First-principles data

tungsten substituted for nickel at the coincidence-site-lattice (CSL) interface of NiAl(110) and Ru(0001) (areal solute density 1/0.93 nm⁻², commensurate 8:15 surface cells, θ = 30°, ε(Ru) = -0.2%, -2.2%) was studied in RPBE (remark: the same calculation in r2SCAN missed its lab check; an idealized interface, with no sites tried inside the Ru; the conductor would break within itself first), where its Rice-Wang change in the work of separation per solute atom (negative if embrittling) (solute on the NiAl fracture surface) equals 0.85 eV.

A Ga atom (with a share of the trapped electrons; neighbours O at 1.87, 1.89 and 1.90 Å; nearest metal Zn at 2.63 Å; 1.89 Å from the defect) at an O vacancy holding one H (charge -1; as H on metal; the missing O was bonded to 1 Ga and 3 Zn; nearest metals Zn at 1.6 Å, Zn at 1.8 Å, Ga at 1.9 Å, Zn at 2.0 Å and In at 3.4 Å) in amorphous-phase InGaZnO4 was studied in HSE06 on r2SCAN geometries (remark: such values missed their lab check; a learned potential made the glass; metals trap two of the electrons, and in HSE06 such forms are almost never as stable as charge +1), where its quadrupole coupling C_Q of ⁷¹Ga equals -12.0 MHz and its field-gradient asymmetry η equals 0.40.

An ordered monolayer of the thiol C12H10S (R-SH → RS* + ½ H2, R = biphenyl-4-yl) on (110) face of bare tantalum (molecular coverage 4.35 nm⁻², 2 per periodic cell) was studied in rev-vdW-DF2 (remark: this kind of calculation missed its lab check; such changes were mostly too negative), where its change in work function on coating equals -1.95 eV.

single Re atom on freestanding graphene with an alternating N/O-substituted divacancy of 4 rim atoms was studied in rev-vdW-DF2 on r2SCAN+rVV10 geometries (remark: the same calculation in r2SCAN+rVV10 missed its lab check; a lower state that displaces an atom of the sheet isn't counted), where its binding energy (at its deepest site, against the free atom, positive if bound) equals 4.24 eV and its energy relative to an adatom on the pristine sheet (at its deepest site) equals -4.19 eV.

α-Ga2O3 (R-3c) with 1.56 % of the Ga atoms substituted by W, i.e. 6.5×10²⁰ W per cm³ (without spin-orbit coupling, periodic arrangement of neutral dopant atoms, undoped bulk r2SCAN cell dimensions) was studied in LAK on r2SCAN geometries (remark: not checked against measurements), where its dopant scattering potential for electrons (rms matrix element times cell volume, between states 0.59 Å⁻¹ apart and 1.04 eV from the band edge) equals 30 eV Å³.

Within r²SCAN, (0001) cleavage with H occupying interstitial sites on the fracture plane in silicon carbide (SiC) (P6_3mc) (4H polytype, H coverage 6.1 nm⁻² (1 per 2 primitive cells of the plane), neutral cell, cleaved between atomic planes 1.89 Å apart, Si-terminated on one side and C-terminated on the other) (remark: on a k-mesh that may miss the band edges) is found to have a calculated band gap (at a rigid opening of 0.25 Å) of 0.00 eV, a calculated band gap (at a rigid opening of 0.45 Å) of 0.00 eV, a calculated band gap (at a rigid opening of 0.5 Å) of 0.00 eV, a calculated band gap (at a rigid opening of 0.65 Å) of 0.00 eV, a calculated band gap (at a rigid opening of 0.9 Å) of 0.00 eV and a calculated band gap (at a rigid opening of 1.4 Å) of 0.00 eV.

SiH3 adsorbed on the silicon-terminated (112) face of tetragonal WSi2 already covered with 16.9 fluorine atoms per square nanometer (1.24 nm² of surface per periodic cell) was studied in rev-vdW-DF2 (remark: this method missed its lab check on clean surfaces; the surface itself rearranges; the layer rearranges into a higher form than its reference, and a lower one may exist; the layer has a lower arrangement that the search missed; may include a further rebuilding of the surface), where its formation energy (against SiH4(g) and H2(g)) equals 0.37 eV.

rhombohedral (R3m) InGaZnO4 in which 4% of the Zn is replaced by Ti ([Ti] = 4.9×10²⁰ cm⁻³) (Ga and Zn on separate crystal planes, periodically arranged neutral dopants, cell fixed to the undoped r2SCAN one, spin-orbit interaction omitted) was studied in LAK on r2SCAN geometries (remark: not checked against measurements), where its mean energy of the second-lowest Ti d level in the conduction band (above the valence band edge) equals 4.58 eV, its bottom of the second-lowest Ti d level in the conduction band (above the valence band edge) equals 4.44 eV, its top of the second-lowest Ti d level in the conduction band (above the valence band edge) equals 4.71 eV, its filling of the second-lowest Ti d level in the conduction band equals 0.0 % and its share on Ti of the second-lowest Ti d level in the conduction band equals 50 %.